{"formula": "Sn₂NaKCl₆", "sg": "R3", "xc": "RS-DDH", "calculated widest gap near the Fermi level [eV]": 4.423, "calculated gap between filled and empty levels [eV]": 4.423}
{"formula": "MnFeAl", "sg": "I4mm", "case": "(110) surface, 9.4 Å film", "xc": "PET-OMat-S (machine-learned potential)", "surface energy [J/m²]": 2.25}
{"formula": "GaHf₃N₂", "sg": "P6₃/mmc", "case": "P-for-N substitution (P_N), 1 in 16", "xc": "r2SCAN", "lattice constant a [Å]": 3.210, "lattice constant c [Å]": 19.32, "mean distance from the doped site to its 6 nearest neighbours [Å]": 2.420, "change in volume per atom [%]": 2.018}
{"formula": "Zn₃Ti₃N", "sg": "Fd3̄m", "case": "Mo-for-Ti substitution (Mo_Ti), 1 in 12", "xc": "PET-OMat-S (machine-learned potential)", "substitution energy [eV]": 0.91}
{"formula": "Y4SiSeS2", "sg": "P2/m", "case": "Zr substituting for Y (next to 3 S, 1 Se and 2 Si), 1 in 16", "xc": "r2SCAN", "substitution energy [eV]": 1.21}
{"formula": "Pd₂CaSiP", "sg": "I4mm", "xc": "r2SCAN", "formation energy [eV per atom]": -0.91}
{"formula": "Al₃RhNb₂", "sg": "P6₃/mmc", "case": "neutral antisite Nb on the Al sublattice (Nb_Al), 36-atom cell, from the pure elements", "xc": "r2SCAN", "formation energy [eV]": 1.37}
{"formula": "Zr₂Hf₂SSe₇", "sg": "P3m1", "case": "neutral missing Se atom (v_Se) (site 5 of 7), 48-atom cell, from the pure elements", "xc": "TM", "remark": "doubtful: it includes the strain energy of another functional's geometry", "formation energy [eV]": 4.04}